First-principles data

Formula  Symmetry  System  Functional  Average nearest-neighbour interatomic distance [Å]  Film thickness (nucleus to nucleus) [Å]  Minimum distance between any two atoms [Å]
HgIn2PbCl4  C2/m  (010) surface, 6.5 Å film  HSE06  2.874  5.120  2.715